Simulation summary

r²SCAN+rVV10 run on hexafluoroacetylacetone (enol) adsorbed on amorphous SiO2 with 4.1 OH per nm², adsorbed without dissociation, 0.69/nm² (remark: one small patch, and a learned potential made the glass; the surface is metastable, as it has a lower form) finished: deformation energy of the surface = 0.09 eV, deformation energy of the adsorbate = 0.03 eV, interaction energy of the deformed adsorbate and surface = -1.04 eV, nonlocal dispersion term of the adsorption energy = -0.43 eV